DFT results

Formula & System & Functional & Remark & Shortest edge of the pseudocubic cell [Å] & Middle edge of the pseudocubic cell [Å] & Longest edge of the pseudocubic cell [Å] \\
\hline
O-deficient, Ba-doped monoclinic ZrO$_{2}$ (P21/c), 3.12% of cation sites holding Ba and 1.56% of O sites empty for charge neutrality & clamped to the polar phase's (111) plane at +3% biaxial strain, in its own lowest orientation, one quasi-random Zr31BaO63 cell & r²SCAN & not checked against measurements & 5.026 & 5.207 & 5.382 \\
tetragonal (P42/nmc) HfO2 with Sc on 3.12% of the cation sites and H on 1.56% of the anion sites & stress-free, one quasi-random Hf31ScO63H cell & r²SCAN+rVV10 & not checked against measurements & 5.045 & 5.045 & 5.169 \\
monoclinic ZrO$_{2}$ (P21/c) alloyed with Mg and Nb at 3.12% and 6.25% of the metal sites, respectively & stress-free, one quasi-random Zr29Nb2MgO64 cell & r²SCAN & not checked against measurements & 5.137 & 5.207 & 5.323 \\
Sn-doped tetragonal HfO$_{2}$ (P42/nmc) with 12.5% of the cation sites substituted & stress-free, one quasi-random Hf28Sn4O64 cell & r²SCAN & not checked against measurements; the tetragonal cell is distorted, and is tetragonal only on average & 5.070 & 5.076 & 5.252 \\
HfO$_{2}$ (Pbcn, SG 60) with barium at 9.38% of cation sites, charge neutrality being kept by oxygen vacancies at 4.69% of oxygen sites & stress-free, one quasi-random Hf29Ba3O61 cell & r²SCAN+rVV10 & not checked against measurements & 5.053 & 5.170 & 5.448 \\
tetragonal (P42/nmc) Hf0.5Zr0.5O2 with Ta on 3.12% of the cation sites and N on 1.56% of the anion sites & stress-free, one quasi-random Zr16Hf15TaO63N cell & r²SCAN & not checked against measurements & 5.076 & 5.077 & 5.222 \\
Si-substituted Pbca Hf$_{0.5}$Zr$_{0.5}$O$_{2}$ (antipolar orthorhombic), Si/(all cations) = 6.25% & stress-free, one quasi-random Hf15Zr15Si2O64 cell & LDA & not checked against measurements & 4.951 & 5.010 & 5.154 \\
tetragonal P42/nmc phase of Hf$_{0.5}$Zr$_{0.5}$O$_{2}$ with Y (6.25% of cation sites) and Ge (3.12% of cation sites), charge-balanced by vacancies on 1.56% of the O sublattice & stress-free, one quasi-random Zr15Hf14Y2GeO63 cell & r²SCAN & not checked against measurements & 5.094 & 5.095 & 5.186 \\
tetragonal polymorph of HfO$_{2}$ (P42/nmc) & clamped to the polar phase's (001) plane at -2% biaxial strain, in its own lowest orientation & r²SCAN & not checked against measurements & 4.929 & 5.142 & 5.221 \\
nonpolar orthorhombic Pbcn polymorph of ZrO$_{2}$ at an Sn cation fraction of 25% & stress-free, one quasi-random Zr24Sn8O64 cell & r²SCAN & not checked against measurements & 4.946 & 5.224 & 5.716 \\
tetragonal (P42/nmc) HfO2 with Sc on 6.25% of the cation sites and compensating vacancies on 1.56% of the O sites & clamped to the polar phase's (111) plane at -3% biaxial strain, in its own lowest orientation, one quasi-random Hf30Sc2O63 cell & LDA & not checked against measurements; the tetragonal cell is distorted, and is tetragonal only on average & 5.060 & 5.061 & 5.177 \\
P21/c monoclinic Hf$_{0.5}$Zr$_{0.5}$O$_{2}$ with 3.12% Al and 3.12% Ga cation-site substitution and 1.56% compensating O-site vacancies & stress-free, one quasi-random Hf15Zr15AlGaO63 cell & GGA-PBEsol & not checked against measurements & 5.109 & 5.157 & 5.287 \\
Ge-doped monoclinic ZrO$_{2}$ (P21/c, 12.5% of cation sites) with the dopants successively filling adjacent cation planes perpendicular to the a axis of the polar phase & stress-free, Zr28Ge4O64 cell & LDA & not checked against measurements & 5.076 & 5.076 & 5.268 \\
monoclinic HfO$_{2}$ (P21/c) with uncompensated O vacancies on 1.56% of O sites & clamped to the polar phase's (111) plane at +2% biaxial strain, in its own lowest orientation, Hf32O63 cell & r²SCAN & not checked against measurements & 4.942 & 5.106 & 5.310 \\
HfO$_{2}$ in the tetragonal P42/nmc phase with 6.25% indium and 6.25% niobium substitution on the cation sublattice & stress-free, one quasi-random Hf28In2Nb2O64 cell & r²SCAN & not checked against measurements; the tetragonal cell is distorted, and is tetragonal only on average & 5.072 & 5.077 & 5.223 \\
antipolar orthorhombic (Pbca) ZrO2 with Ge on 6.25% of the cation sites & clamped to the polar phase's (111) plane at 0% biaxial strain, in its own lowest orientation, one quasi-random Zr30Ge2O64 cell & GGA-PBEsol & not checked against measurements & 5.018 & 5.067 & 5.246 \\
monoclinic (P21/c) ZrO2 with Y on 6.25% of the cation sites and compensating vacancies on 1.56% of the O sites & clamped to the polar phase's (001) plane at -3% biaxial strain, in its own lowest orientation, one quasi-random Zr30Y2O63 cell & GGA-PBEsol & not checked against measurements & 4.914 & 5.107 & 5.448 \\
HfO$_{2}$ in the tetragonal P42/nmc phase with 12.5% indium and 12.5% niobium substitution on the cation sublattice & stress-free, one quasi-random Hf24In4Nb4O64 cell & r²SCAN & not checked against measurements; the tetragonal cell is distorted, and is tetragonal only on average & 5.066 & 5.083 & 5.255 \\
Sn-doped antipolar o-Hf$_{0.5}$Zr$_{0.5}$O$_{2}$ (Pbca) with Sn on 6.25% of cation sites and 1.56% of O sites vacant without charge compensation & stress-free, one quasi-random Hf15Zr15Sn2O63 cell & r²SCAN+rVV10 & not checked against measurements & 5.002 & 5.076 & 5.245 \\
antipolar Pbca-Hf$_{0.5}$Zr$_{0.5}$O$_{2}$ with 3.12% of the host cations replaced by manganese and 1.56% of the oxygen sites left vacant to compensate & stress-free, one quasi-random Zr16Hf15MnO63 cell & GGA-PBEsol & not checked against measurements & 5.005 & 5.072 & 5.230 \\
monoclinic ZrO$_{2}$ (P21/c) alloyed with Lu and Ta at 12.5% and 12.5% of the metal sites, respectively & stress-free, one quasi-random Zr24Lu4Ta4O64 cell & r²SCAN & not checked against measurements & 5.147 & 5.224 & 5.323 \\
monoclinic (P21/c) Hf0.5Zr0.5O2 with Nb on 12.5% of the cation sites and compensating vacancies on 3.12% of the cation sites & stress-free, one quasi-random Zr14Hf13Nb4O64 cell & GGA-PBEsol & not checked against measurements & 5.094 & 5.182 & 5.263 \\
monoclinic ZrO$_{2}$ (P21/c) alloyed with Ge and Ti at 3.12% and 3.12% of the metal sites, respectively & stress-free, one quasi-random Zr30GeTiO64 cell & GGA-PBEsol & not checked against measurements & 5.112 & 5.176 & 5.304 \\
non-polar orthorhombic (Pbcn) HfO2 with Al on 6.25% of the cation sites and compensating vacancies on 1.56% of the O sites, with the dopants filling adjacent cation planes in turn, normal to the polar phase's c axis & stress-free, Hf30Al2O63 cell & r²SCAN+rVV10 & not checked against measurements & 4.879 & 5.178 & 5.685 \\
O-deficient, Ca-doped monoclinic ZrO$_{2}$ (P21/c), 3.12% of cation sites holding Ca and 1.56% of O sites empty for charge neutrality & clamped to the polar phase's (001) plane at +1% biaxial strain, in its own lowest orientation, one quasi-random Zr31CaO63 cell & LDA & not checked against measurements & 5.070 & 5.210 & 5.266 \\
polar Pca2₁ phase of HfO$_{2}$ with 6.25 cat.% Ti & clamped to the polar phase's (111) plane at +1% biaxial strain, in its own lowest orientation, one quasi-random Hf30Ti2O64 cell & r²SCAN+rVV10 & not checked against measurements & 5.016 & 5.043 & 5.253 \\
antipolar orthorhombic (Pbca) Hf0.5Zr0.5O2 with La on 6.25% of the cation sites and compensating vacancies on 1.56% of the O sites & clamped to the polar phase's (001) plane at +1% biaxial strain, in its own lowest orientation, one quasi-random Hf15Zr15La2O63 cell & GGA-PBEsol & not checked against measurements & 5.004 & 5.111 & 5.324 \\
tetragonal P42/nmc HfO$_{2}$ with Al substituting 18.8% of the cation sites and charge-compensating vacancies on 4.69% of the O sites & stress-free, one quasi-random Hf26Al6O61 cell & LDA & not checked against measurements; the tetragonal cell is distorted, and is tetragonal only on average & 4.940 & 4.998 & 5.080 \\
antipolar o-HfO$_{2}$ (Pbca) with 6.25% of cation sites occupied by Sc and 6.25% by Ta & stress-free, one quasi-random Hf28Sc2Ta2O64 cell & GGA-PBEsol & not checked against measurements & 4.979 & 5.037 & 5.207 \\
non-polar orthorhombic (Pbcn) HfO2 with Lu on 6.25% of the cation sites and Ta on 6.25% of the cation sites & stress-free, one quasi-random Hf28Lu2Ta2O64 cell & LDA & not checked against measurements & 4.884 & 5.151 & 5.651 \\
tetragonal polymorph of ZrO$_{2}$ (P42/nmc) & clamped to the polar phase's (001) plane at -3% biaxial strain, in its own lowest orientation & GGA-PBEsol & not checked against measurements & 4.899 & 5.099 & 5.220 \\
HfO$_{2}$ in the tetragonal P42/nmc phase with 6.25% yttrium and 6.25% tantalum substitution on the cation sublattice & clamped to the polar phase's (001) plane at 0% biaxial strain, in its own lowest orientation, one quasi-random Hf28Y2Ta2O64 cell & r²SCAN & not checked against measurements; the tetragonal cell is distorted, and is tetragonal only on average & 5.042 & 5.094 & 5.255 \\